In experiments on bulk CuInS2 (I-42d), the band gap is 1.53 eV (bulk). We ran HSE03+SOC on a CuInS₂(100) slab (Pnma) (slab thickness = 19.2 Å) and found that its calculated band gap is 1.48 eV.